copper (Cu) [Fm-3m], Ag_Cu-H_i pair, 108-site supercell, pair separation 4.00 Å, 1 common host neighbor, H coordinated by 6 Cu
functional: PBEsol on rescaled r2SCAN geometries
remark: not checked against measurements
pair binding energy (positive when binding is favorable): -0.001 eV